BaNiS3 (P63/mmc) by r2SCAN meta-GGA => energy of formation -1.14 eV per atom
C15 TiCr2 by MS-B86bl => density of states within about 0.4 eV of the Fermi level 0.635 states/eV per atom
ordered TlAlPSb0.5As0.5 (#6), SL with (m, n) = (2, 2) by r2SCAN meta-GGA => volume 26.7 Å³ per atom
FrCsPtH2 (#107), SL with (m, n) = (1, 1) by r2SCAN meta-GGA => energy of formation -0.37 eV per atom
Ir2TeSeF2 (#156), SL with (m, n) = (2, 2) by rev-vdW-DF2 => volume 17.7 Å³ per atom
ordered Pd2Al1.5Ga1.5 (#10), SL with (m, n) = (1, 1) by HSE06 hybrid DFT (remark: doubtful: it includes the strain energy of another functional's geometry) => energy of formation -0.80 eV per atom
chalcopyrite magnesium silicon diphosphide (#122) by HSE06 hybrid DFT => lattice constant a 5.711 Å, lattice constant c 10.17 Å, density 2.290 g/cm³, mean distance to the nearest neighbour 2.320 Å, mean distance from P to its 4 nearest neighbours 2.394 Å [experimental value: a = 5.718 Å (chalcopyrite, 298 K), density = 2.296 g/cm³ (chalcopyrite, X-ray)]
ScInO3 (R3c) by GGA-PBEsol => energy of formation -2.60 eV per atom
ordered Cd0.5Hg0.5S (#129), SL with (m, n) = (2, 2) by GGA-PBEsol => volume 20.1 Å³ per atom
CdRu2P (#63) by PBEsol+DMFT => largest lasting moment of a d shell in the paramagnet 0.160 μB, largest instantaneous moment of a d shell 1.446 μB, mass enhancement of the quasiparticles 1.251
ordered Hf0.5Zr0.25Ti0.25Si (#6) by r2SCAN meta-GGA => energy of formation -0.86 eV per atom
Ir4CoPtNi2 (P-4m2), 1 + 1 superlattice by HSE12s+SOC => density of states within about 0.4 eV of the Fermi level 0.593 states/eV per atom
ScCu2Al3 (#191) by r2SCAN meta-GGA => energy of formation -0.38 eV per atom
NiSiGe (#129), SL with (m, n) = (1, 1) by DFT-LDA => volume 13.8 Å³ per atom
Ta2WMn (#123) by r2SCAN meta-GGA => energy of formation -0.06 eV per atom
LaYIr2AlGa2 (Cm), 2 + 2 superlattice by r2SCAN meta-GGA => mean distance from La to its nearest neighbour 2.942 Å, mean distance from Y to its nearest neighbour 2.971 Å
Pd4Au (Immm) by GGA-PBEsol => density of states within about 0.4 eV of the Fermi level 1.537 states/eV per atom
Gd2VAsO8 (#51), SL with (m, n) = (2, 2) by GGA-PBEsol => net moment 1.17 μB per atom
CuRuAl2 (#123), SL with (m, n) = (1, 1) by PET-OMat-S (machine-learned potential) => volume 13.4 Å³ per atom
silicon(IV) sulfide, 2D form by DFT-LDA => electron affinity 5.28 eV
EuCaMgPAs (Cmc21) by HSE06 hybrid DFT => net moment 1.40 μB per atom
Cr2NiB2 (#71) by GGA-PBEsol => volume 8.6 Å³ per atom
SnPbO2 (#31), SL with (m, n) = (2, 2) by TASK => mean electron mass 0.42 electron masses
KAuAl2O4 (#164), SL with (m, n) = (2, 2) by HLE17 => mean electron mass 0.97 electron masses
AuCuCoSn (#47) by r2SCAN meta-GGA => volume 14.8 Å³ per atom
Pd3AuIn (#15) by HSE06 hybrid DFT => energy of formation -0.51 eV per atom
BaSrCaMgCd2Sb2As2 (#8), SL with (m, n) = (1, 1) by MACE-MPA-0 (machine-learned potential) => volume 29.2 Å³ per atom
Co2PtNi3 (Amm2) by EAM (force field) => shear modulus (Hill average) 65.29 GPa, Young's modulus (Hill average) 175.7 GPa, Poisson's ratio (Hill average) 0.346, longitudinal speed of sound in a polycrystal 4.827 km/s, transverse speed of sound in a polycrystal 2.343 km/s, elastic Debye temperature 348.5 K
CsKNbVN4 (#216), SL with (m, n) = (1, 1) by HSE06 hybrid DFT => mean electron mass 0.34 electron masses
Ru2CuAl2 (#107) by HSE06 hybrid DFT (remark: doubtful: it includes the strain energy of another functional's geometry) => energy of formation -0.44 eV per atom
YbPd2Pt (#123) by DFT-LDA => reflectance at 589 nm 47.44 %, refractive index at 589 nm 3.706, extinction coefficient at 589 nm 2.461, refractive index at 193 nm 1.322, extinction coefficient at 193 nm 2.080
CoPdPt6Si2Ge2 (#1), SL with (m, n) = (2, 2) by HSE06 hybrid DFT => computed band gap 0.00 eV